Calculations on Cs6OTe [R-3m, #166] with r2SCAN+rVV10 yield a theoretical density of 3.52 g cm⁻³, an E_compound − E_competing phases of 40 meV/atom, a cohesive energy per atom of 2.18 eV/atom and a total DOS at the Fermi energy of 0.35 per eV per atom.
With DFT-r2SCAN, we obtain for the V-W-Pb compound VW12Pb [I4/mmm, #139] a theoretical density of 17.57 g cm⁻³, an E_compound − E_competing phases of 98 meV/atom, a cohesive energy per atom of 7.30 eV/atom and a total DOS at the Fermi energy of 0.48 per eV per atom.
Calculations on BeAl2SiO6 [P2_1/c, #14] with r2SCAN+rVV10 yield a theoretical density of 3.66 g cm⁻³, an E_compound − E_competing phases of 41 meV/atom and a cohesive energy per atom of 6.51 eV/atom.
With r2SCAN+rVV10, we obtain for Hg2SnSe4 (mercury tin selenide) [I-4, #82] a theoretical density of 7.05 g cm⁻³, an E_compound − E_competing phases of 12 meV/atom and a cohesive energy per atom of 2.57 eV/atom. When it is measured, the density is 7.13 g/cm³ (thiogallate (defect chalcopyrite), calculated from lattice parameters, X-ray).
Calculations on TiTa2Au2C2 (titanium tantalum gold carbide) [R-3m, #166] with DFT-r2SCAN yield a theoretical density of 14.10 g cm⁻³, a cohesive energy per atom of 6.65 eV/atom and a total DOS at the Fermi energy of 0.43 per eV per atom.
With DFT-r2SCAN, we obtain for the Th-Mn-Pt compound ThMn7Pt24 [P4/mmm, #123] a theoretical density of 17.67 g cm⁻³, an E_compound − E_competing phases of 118 meV/atom, a cohesive energy per atom of 5.63 eV/atom and a total DOS at the Fermi energy of 0.91 per eV per atom.
With DFT-r2SCAN, we obtain for NbMo3Co4Si4 (niobium molybdenum cobalt silicide) [C2, #5] a theoretical density of 8.20 g cm⁻³, an E_compound − E_competing phases of 47 meV/atom, a cohesive energy per atom of 5.54 eV/atom and a total DOS at the Fermi energy of 0.45 per eV per atom.
With r2SCAN+rVV10, we obtain for rock-salt CaTe [Fm-3m, #225] a theoretical density of 4.35 g cm⁻³ and a cohesive energy per atom of 4.29 eV/atom. As measured, it has a density of 4.33 g/cm³ (B1) and a cohesive energy of 662 kJ/mol (heats of formation).
With DFT-r2SCAN, we obtain for Ca3Al2P4 (calcium aluminum phosphide) [C2/c, #15] a theoretical density of 2.48 g cm⁻³, an E_compound − E_competing phases of -35 meV/atom and a cohesive energy per atom of 4.20 eV/atom. As measured, it has a density of 2.474 g/cm³ (monoclinic, 200 K, calculated from X-ray cell).
With DFT-r2SCAN, we obtain for Mn10Si9BN20 [I-4, #82] a theoretical density of 4.41 g cm⁻³, an E_compound − E_competing phases of 52 meV/atom, a cohesive energy per atom of 5.39 eV/atom and a total DOS at the Fermi energy of 0.23 per eV per atom.
With DFT-r2SCAN, we obtain for Y3Zn [Pnma] a theoretical density of 4.80 g cm⁻³, an E_compound − E_competing phases of 41 meV/atom, a cohesive energy per atom of 3.62 eV/atom and a total DOS at the Fermi energy of 0.46 per eV per atom.
With r2SCAN+rVV10, we obtain for PtTh2N2 (platinum thorium nitride) [P-3m1, #164] a theoretical density of 11.73 g cm⁻³, an E_compound − E_competing phases of 60 meV/atom and a cohesive energy per atom of 7.34 eV/atom.